When InHf₂P (space group P6₃/mmc, hexagonal) is calculated with SevenNet-0 (machine-learned potential) (remark: without LO-TO splitting), the highest zone-center phonon is 337 cm-1. When CoMo₄Ti₅ (space group P4/mmm, tetragonal) is calculated with MACE-MPA-0 (machine-learned potential), the volume is 15 Å³/atom. When Ag₂Au₄Y (space group I4/mmm, tetragonal) (-2% biaxial strain in the (001) plane) is calculated with DFT-PBEsol, the theoretical band gap is 0.0 eV. When Pd3In (space group Pm-3m) (+1.6% uniaxial strain along [111]) is calculated with DFT-r2SCAN, the density of states within about 0.2 eV of the Fermi level is 0.758 states/eV per atom, the mean Fermi velocity is 3.696 10⁵ m/s, the energy relative to the unstrained cell is 2.140 meV/atom and the uniaxial stress, positive in tension is 2.733 GPa.